Computed values

* orthorhombic lanthanum scandate, (100) facet, against: SiC: band alignment in G0W0 (on r²SCAN's bands) barrier for electrons from cubic SiC by G0W0 4.21 eV, barrier for holes from cubic SiC by G0W0 0.20 eV, limiting barrier from cubic SiC by G0W0 0.20 eV